First-principles data

With RPBE//rev-vdW-DF2, we obtain for CH₃C(O)₂CHC(CH₂)O adsorbed on the Rh(211) surface (remark: the same calculation in rev-vdW-DF2 missed its lab check) a formation energy (against CH4(g), H2O(g) and H2(g)) of 7.92 eV. With r2SCAN+rVV10, we obtain for a shorted capacitor of polar (Pca21) Hf0.5Zr0.5O2 (001) on W(110) and under Mo(110) (8 cation planes thick, ordered alloy, bcc W and bcc Mo strained to fit the film, abrupt single-domain model, polarization counted from cubic fluorite, polarized toward the top interface, at the interface that the polarization points away from) (remark: not checked against measurements) an areal density of contacts from the film's O to the electrode's W of 18.9 per nm², a shortest length of contacts from the film's O to the electrode's W of 2.07 Å, a mean length of contacts from the film's O to the electrode's W of 2.18 Å, an areal density of contacts from the film's Hf to the electrode's W of 15.1 per nm², a shortest length of contacts from the film's Hf to the electrode's W of 2.93 Å and a mean length of contacts from the film's Hf to the electrode's W of 3.51 Å. With r2SCAN meta-GGA, we obtain for an O atom (bonded to 3 Ga; 3.87 Å from the defect) at an O vacancy (charge 0; the missing O was bonded to 1 Ga and 3 Zn; nearest metals Ga at 1.6 Å, Zn at 1.7 Å, Zn at 2.5 Å, Zn at 2.6 Å and Zn at 3.7 Å) in underdense amorphous InGaZnO₄ of density 5.24 g/cm³ (remark: not checked against measurements; a learned potential made the glass; with the core hole its sign may differ) an initial-state O 1s binding-energy shift (relative to its element's mean in the defect-free film) of 0.41 eV and an initial-state O 1s binding-energy shift (relative to the same atom without the defect) of 0.07 eV. Calculations on the gas-phase proton-transfer reaction AlH(CH₃)₂ + CH₃OH → AlH(CH₃O)(CH₃) + CH₄ with ωB97X-D3(BJ) yield a Al-O distance (new bond in the first product) of 1.70 Å, a Al-O Mayer bond order (new bond in the first product) of 1.15, a Hirshfeld charge on the Al in the first product of 0.58 e, a H-C distance (new bond in the second product) of 1.10 Å and a H-C Mayer bond order (new bond in the second product) of 1.00. With r2SCAN meta-GGA, we obtain for a free-standing 0.63 nm thick (100) film of molybdenum (Im3̄m, #229) (4-layer slab) (remark: magnetic here, unlike the bulk, perhaps spuriously; functionals differ widely on its moments) a largest atomic magnetic moment of 0.38 μB, a lowest atomic magnetic moment (negative if opposed to the largest) of -0.10 μB and a net sum of the atomic magnetic moments (per 4-atom cell) of 0.56 μB. With B2GP-PLYP-D3(BJ)//ωB97X-D3(BJ), we obtain for gaseous TiO (name: titanium monoxide) (remark: this method's mean absolute error is over its lab check's limit) an adiabatic ionization energy of 6.81 eV. With HSE06 hybrid DFT, we obtain for La_Hf in ordered Hf₀.₅Zr₀.₅O₂ (Pc, #7) (polar orthorhombic phase, Hf and Zr in alternate (001) planes, charge +1, spin 1, about C1 symmetry, nucleus: O with 1 Hf at 2.01 Å, 1 Zr at 2.15 Å, 1 O at 2.31 Å and 1 La at 2.49 Å, 2.31 Å from the atom with the most spin) (remark: a lower, rearranged state exists; the defect's images may have set the spin's place) an isotropic ¹⁷O hyperfine coupling a of -22.0 MHz, an axial ¹⁷O hyperfine coupling b (A∥ = a + 2b) of -27.8 MHz, a quadrupole coupling eQVzz/h of ¹⁷O of -5.48 MHz, a field-gradient asymmetry η of 0.55, a net spin on the atom (in its Voronoi cell) of 0.340 electrons and a net s spin on the atom (in its PAW sphere) of 0.008 electrons. With vdW-DF2, we obtain for atomic N adsorbed on bare cubic TaN(100), distorted (areal density of adsorbates: 0.65 nm⁻²) (remark: the same calculation in r2SCAN+rVV10 missed its lab check; may be bound too weakly, as the slab may not have reached its lower form; may include a relaxation of the slab itself; the thin slab distorts; the surface is metastable, as it has a lower form; a bond of the surface opens) an adsorption energy (negative if bound) of -5.35 eV and an adsorption energy (against half a free N2 molecule) of -0.23 eV. Calculations on a surface Hf atom (bonded to 6 O and H; 0.8 Å below the adsorbate-free surface's top heavy atom; one of 2 alike) beside reacted trisilylamine (split into SiH3 (on O) and H6NSi2 (on Hf)) on clean m-HfO₂(1̄11) (adsorbed at an areal density of 0.76/nm²) with r2SCAN on r2SCAN+rVV10 geometries (remark: other products may be lower) yield a Bader charge of Hf (ground state) of 2.61 e, a Bader charge of Hf (with the core hole, counting its charge) of 2.74 e and a range of the initial-state Hf 4f7/2 shifts over the like atoms (highest less lowest) of 0.35 eV. With a collision-limit estimate on r2SCAN-D4//PBE0-D3(BJ), we obtain for the gas-phase reaction NbO(NH2)3 → NbO(NH2)2 + NH2 (remark: not checked against measurements) a log10 of an upper bound on the high-pressure rate constant in s⁻¹ (200 °C) of -23.9, a log10 of an upper bound on the high-pressure rate constant in s⁻¹ (300 °C) of -16.7 and a log10 of an upper bound on the high-pressure rate constant in s⁻¹ (400 °C) of -11.6. Calculations on an isolated pair of neutral H and Mn atoms (lowest electronic state found, relative to the separate atoms) with scalar-relativistic PBE0 (remark: not checked against measurements) yield an interaction energy (1.2 Å apart) of 0.018 eV and an interaction energy (1.3 Å apart) of -0.792 eV. With DD-PBE0 on HSE06 geometries, we obtain for a vacancy of Sn next to interstitial H in rutile SnO2 (P42/mnm) (charge -2, spin 1/2, about C1 symmetry, nucleus: H with 1 O at 0.98 Å, part of the defect, 3.44 Å from the atom with the most spin) an isotropic ¹H hyperfine coupling a of 0.01 MHz, an axial ¹H hyperfine coupling b (A∥ = a + 2b) of 1.85 MHz and a net spin on the atom (in its Voronoi cell) of 0.000 electrons. With ωB97M-V//r2SCAN+rVV10, we obtain for TiCl₄ adsorbed at the bare (100) facet of MgO (non-dissociative adsorption, θ = 0.71 nm⁻²) (remark: not checked against measurements; a bond of the surface opens) an adsorption energy (negative if bound) of -2.41 eV. With HSE06 on r2SCAN geometries, we obtain for an In atom (bonded to 6 O at 2.10 to 2.60 Å) in a-InGaZnO (In:Ga:Zn = 2:1:2) (pristine structure from quench run 2) (remark: such values missed their lab check, which had only other elements; a learned potential made the glass; the sign means little, as η is near 1) a quadrupole coupling C_Q of ¹¹⁵In of 200 MHz. Calculations on a neutral P atom on Si's site in clean Si(001) 2×1 surface terminated by two atomic layers of Ge (A = 2.36 nm² per surface cell) with RPBE//r2SCAN+rVV10 (remark: r2SCAN+rVV10 missed its lab check; may include the trapping of the dopant's carrier) yield a segregation energy from the ninth atomic layer to the third atomic layer (between the dimer rows) (negative if favourable) of -0.16 eV, a segregation energy from the ninth atomic layer to the third atomic layer (under a dimer row) (negative if favourable) of -0.55 eV, a segregation energy from the ninth atomic layer to the fourth atomic layer (between the dimer rows) (negative if favourable) of -0.15 eV, a segregation energy from the ninth atomic layer to the fourth atomic layer (under a dimer row) (negative if favourable) of -0.34 eV and a segregation energy from the ninth atomic layer to the sixth atomic layer (negative if favourable) of -0.16 eV. With HSE06 hybrid DFT, we obtain for Hᵢ-Hᵢ in 4H-silicon carbide (P6₃mc, #186) (4H polytype, charge -1, spin 1/2, about C1 symmetry, nucleus: Si with 4 C at 1.89 to 1.90 Å and 1 H at 1.90 Å, 1.9 Å from the atom with the most spin) (remark: this charge is never the stable one; the isotropic part lacks core polarization) an isotropic ²⁹Si hyperfine coupling a of -43.1 MHz and an axial ²⁹Si hyperfine coupling b (A∥ = a + 2b) of 1.01 MHz. With ωB97M-V/SMD//B3LYP-D4 with no outer waters, we obtain for C₂H₃N₃ dissolved in water (singlet, protonated at ring N; ligand, in any protonation state: 1,2,4-triazole) an intrinsic atomic orbital charge on the most negative donor atom of -0.51 e and an intrinsic atomic orbital charge on the most positive H of 0.378 e. Calculations on Be-doped GaN (P63mc, 2.78% of Ga sites substituted, 1.2×10²¹ cm⁻³) (ordered array of charge-neutral dopants, undoped r2SCAN cell parameters, dopant point group 3m) with r2SCAN meta-GGA (remark: not checked against measurements) yield a mean nearest-neighbor distance of Be of 1.831 Å, a shortest nearest-neighbor distance of Be of 1.813 Å, a longest nearest-neighbor distance of Be of 1.837 Å, a displacement of Be from the lattice site of 0.02 Å and a mean nearest-neighbor distance of the replaced atom in the undoped host of 1.948 Å. With r2SCAN meta-GGA, we obtain for an extra Li atom in PSG with P:Si = 1:8 (defect charge +1, ensemble average over cells) (remark: the glass is a bond-switching model) a Bader charge of Li (at the transition state of migration) of 0.92 e, a net spin moment (at the transition state of migration) of 0 μB, a distance from Li to its nearest atom (at the transition state of migration) of 1.90 Å and a strain energy of the glass (at the transition state of migration) of 0.63 eV. Calculations on Mg_In in bixbyite indium oxide (charge -1, on the In site with 6 O at 2.18 Å, atom: O with 3 In at 2.11 to 2.20 Å and 1 Mg at 2.15 Å, 2.1 Å from the defect) with r2SCAN meta-GGA yield a Bader charge of O (ground state) of -1.33 e and a change in the Bader charge of O (from the perfect crystal) of -0.04 e. Calculations on randomly placed Si vacancies in calcium disilicide (R3̄m, #166) (Si-site fraction 9%, overall site fraction 6.1/100) with DFT (PBEsol) yield a density of states at the Fermi level of 0.33 states/(eV atom). Calculations on an O atom (of a hydroxyl; neighbours Zn at 2.01 Å (which has 4 O), In at 2.17 Å (5 O), In at 2.30 Å (6 O); H at 1.002 Å; 1.0 Å from the defect) at interstitial H (charge +1; as a hydroxyl; nearest metals Zn at 2.2 Å, Ga at 2.5 Å, In at 2.7 Å, In at 2.7 Å and In at 2.7 Å) in amorphous In-Ga-Zn oxide (In:Ga:Zn = 5:1:3) with LAK ΔSCF on r2SCAN geometries (remark: a learned potential made the glass; the structure isn't a minimum in HSE06; without the cell's charged background, about 0.2 eV higher per unit of positive charge) yield a core-level O 1s binding-energy shift (relative to its element's mean in the defect-free film) of 1.58 eV. Calculations on loss of one I atom from adsorbed AlFI₃ to the surface, forming AlFI₂* and I*, on Al-terminated Al₃Ti(110) with harmonic transition-state theory on rev-vdW-DF2 (remark: this method missed its lab check on barriers) yield a log10 of the forward rate constant in s⁻¹ (200 °C) of 6.9, a log10 of the forward rate constant in s⁻¹ (300 °C) of 7.9, a log10 of the forward rate constant in s⁻¹ (400 °C) of 8.6 and a log10 of the backward rate constant in s⁻¹ (300 °C, per site at unit coverages) of 0.1. Calculations on the gas-phase dissociative electron attachment e⁻ + PdCpF → PdF + Cp⁻ with ωB97M-V//ωB97X-D3(BJ) (remark: not checked against measurements; a ground state's spin is unsure) yield a thermochemical threshold energy at 0 K of 0.27 eV.